Calculated properties

According to HSE06 with spin-orbit coupling, K3Na2In4I9 (space group I4/mmm) has an offset of the lowest direct bandgap above the fundamental bandgap (HSE06 hybrid functional with spin–orbit interaction) of 0.00 eV and a HSE06 energy gap without minus with spin-orbit interaction of 0.07 eV. According to DFT-r2SCAN, Cr5B3 (space group I4/mcm) has a bulk modulus of 311 GPa. According to DFT-r2SCAN, Sr5Ir2O9 (space group P321) has a total magnetic moment per atom of 0.00 μ_B/atom. At the HSE06+D3 level, C12As4N12IF31 (space group P1) shows a total magnetic moment per atom of 0.00 μ_B/atom. According to DFT-r2SCAN, PbHf24Si7O64 (space group P1) has a total magnetic moment per atom of 0.00 μ_B/atom. At the DFT-r2SCAN level, Sc2Hf3Si3 (space group P63/mcm) shows a ΔE_f of -0.78 eV per atom. According to DFT-r2SCAN, HgV2TeO8 (space group P21/c) has a ρ_calc of 4.97 g/cm3, a formation energy with respect to competing phases of 43 meV per atom and an energy of cohesion of 4.66 eV per atom. According to HSE06+D3, BiMg2Sb3I4 (space group R3m) has a calculated band gap of 1.35 eV. According to r2SCAN+rVV10, Rb2SrF4 (space group Pbam) has a total magnetic moment per atom of 0.00 μ_B/atom. According to DFT-r2SCAN, Rh3AgSn2 (space group C2/m) (slab: large) has a H2O adsorption energy (r2SCAN) of -0.42 eV, a NH3 adsorption energy (r2SCAN) of -0.66 eV and an E_ads(H2O) − E_ads(NH3) (r2SCAN) of 0.23 eV. According to DFT-HSE06, LiGaAl2O2N2 (space group P-4m2) has a ΔE_f of -1.89 eV per atom. At the DFT-HSE06 level, Mg2Mn2Ta2O9 (space group P-3c1) shows a V/N of 11.3 A^3/atom. At the DD-RSH-CAM with spin-orbit coupling level, Cu2Hg2CdBe3Al2Te10 (space group C2) shows a calculated band gap of 1.95 eV. At the r2SCAN, against HSE06's band edges level, an interstitial H atom in LiBeSb (space group F-43m) shows a donor energy level below the bottom of the conduction band of 1.30 eV, an E_A − E_V of 0.22 eV, a depth of the defect's deepest level from the nearer band edge of 0.22 eV and a formation energy of H_i⁺ at the VBM of 1.92 eV. At the r2SCAN+D4 level, Lu2YC (space group R-3m) shows a bulk modulus of 66 GPa. At the DFT-r2SCAN level, the (001) facet of Ni5GeTe2 (space group I4/mmm) shows a work function φ of 4.44 eV.